Calculations on Cd₇Se₃Te₄ (space group R3m, No. 160) with DFT-r2SCAN yield a formation energy of -0.63 eV/atom.
With r²SCAN+D3(BJ), we obtain for Hf₂PtSe₄Te₂ (space group Cm, No. 8) a hole mass (harmonic mean over directions) of 0.392 m_e.
With DD-RSH-CAM, we obtain for BaBi2HfO6 (space group R3) an onset of strong absorption (10 per μm) of 4.820 eV, a reflectance at 589 nm of 14.45 %, a refractive index at 589 nm of 2.226, an extinction coefficient at 589 nm of 0.000, a refractive index at 193 nm of 2.804 and an extinction coefficient at 193 nm of 1.052.
With DFT-r2SCAN, we obtain for magnesium polonide (space group F4̄3m, No. 216) a calculated band gap of 1.75 eV.
Calculations on HfSnS₂Te₂ (space group P3̄m1, No. 164) (under biaxial strain of -2% in the (0001) plane) with r²SCAN-L yield a calculated band gap of 0.00 eV.
Calculations on Y₂Zr₂S₇ (space group Fd3̄m, No. 227) with DFT-r2SCAN yield a mean electron effective mass of 0.44 m_e.
Calculations on Ti₂VS₃Se₃ (space group Cm, No. 8) with rev-vdW-DF2 yield a formation energy of -1.05 eV/atom.
With HISS, we obtain for C₁₀F₂₂ (space group P1̄, No. 2) (remark: doubtful) a hole mass (harmonic mean over directions) of 4.473 m_e.